Computed values

Formula & Space group & Theory & Volume [Å³ per atom] \\
\hline
Zn4Cd6SeSTe8 & P1 & Stillinger-Weber (force field) & 30.0 \\
MgCd3Zn2Te6 & Cm, #8 & r2SCAN meta-GGA & 32.7 \\
Nb8Ni & I4/mmm, #139 & r2SCAN meta-GGA & 17.2 \\
SrAuAl6 & P4/mmm & r2SCAN-L & 20.3 \\